Calculated properties

1. γ′-GaSe: HSE06+D3(BJ) calculated direct band gap 1.690 eV; vs measured: GaSe (phase not stated): smallest direct gap = 2.0 eV (single crystal, 298 K, E0 reflection peak at zone centre, same for both polarizations)
2. Po2 S1 Se1 Zn4 in I-4, tetragonal, [110] axis strained uniaxially by +2%: HSE06 calculated direct band gap 1.171 eV
3. Al1 In3 P3 Sb1 in Pm, monoclinic: HSE06 calculated direct band gap 0.915 eV
4. O4 Si1 Ti1 in Cmmm, orthorhombic, at a pressure of 20 GPa: HSE06 calculated direct band gap 2.724 eV
5. KRbCa2AsSb in P4mm: HISS+SOC calculated direct band gap 2.108 eV
6. HgInPS in R3m: B3LYP calculated direct band gap 0.982 eV
7. rock-salt NaCl in Fm-3m, cubic: rSCAN calculated direct band gap 6.025 eV; vs measured: band gap = 8.6 eV (298 K)
8. Ca1 O2 Sr1 in I41/amd, tetragonal, [110] axis strained uniaxially by +1.5%: HSEsol calculated direct band gap 4.881 eV
9. normal spinel MgAl2O4, [110] axis strained uniaxially by +2%: HISS calculated direct band gap 8.191 eV
10. Ge3 Hf1 O12 Sr4 in P-1, triclinic, fixed Ca4HfGe3O12 cell: GW (G₀W₀@HSE06) calculated direct band gap 5.843 eV
11. B1 Se1 in R-3m, rhombohedral, (0001) biaxial strain, ε = -0.8%: HSE06+D3(BJ) calculated direct band gap 4.006 eV, total energy per atom referenced to zero strain 2.201 meV/atom, average in-plane stress (tensile positive) -2.715 GPa
12. La5 Na1 S8 in I-4, tetragonal: SCAN calculated direct band gap 2.369 eV
13. In2 O6 Ti1 Zn1 in R3, rhombohedral, ε = -4.5% along [0001], all other strain components zero: r2SCAN+rVV10 calculated direct band gap 3.161 eV
14. Cd3 Mg1 Se1 Te3 in R3m, rhombohedral: HLE17 calculated direct band gap 1.568 eV
15. Br1 Cl5 Cs2 Sn2 in Cm, monoclinic: HSE06 calculated direct band gap 3.542 eV
16. RbNaO in R-3m: LDA calculated direct band gap 0.932 eV